DFT results

low-density amorphous InGaZnO$_{4}$ (5.24 g/cm³), O atom (neighbours Ga at 1.83 Å (which has 4 O), In at 2.08 Å (5 O), Zn at 2.18 Å (4 O), In at 2.36 Å (6 O)), defect-free, quenched sample 3, 1 eV broadening, energy scale calibrated to ZnO's measured peak by r²SCAN with half a core hole (remark: not checked against measurements; a learned potential made the glass) → maximum cross-section σ$_{max}$ of the 1st of 3 O K-edge absorption peaks 0.83 Mb, oxygen K-edge photoabsorption cross section at peak 2 of 3 1.08 Mb, O K-edge XANES intensity at the top of peak 3 of 3 (as a cross section) 0.47 Mb